First-principles data

- cadmium-doped 4H-SiC (P6_3mc) containing 1.3×10²¹ cm⁻³ of substitutional Cd_C (2.78% of that sublattice), periodic neutral impurity centers of 3m symmetry, hexagonal site with a first shell of 4 Si, pristine r2SCAN lattice vectors, non-SOC calculation: TASK on r²SCAN geometries (remark: not checked against measurements; another form is close in energy, and other methods may prefer it) calculated mean energy of the third-lowest impurity band in the gap (above the valence band edge) 2.59 eV, calculated bottom of the third-lowest impurity band in the gap (above the valence band edge) 2.20 eV, calculated top of the third-lowest impurity band in the gap (above the valence band edge) 2.86 eV, filling of the third-lowest impurity band in the gap 21 %, share on Cd of the third-lowest impurity band in the gap 28 %, share on Cd's neighbors of the third-lowest impurity band in the gap 28 %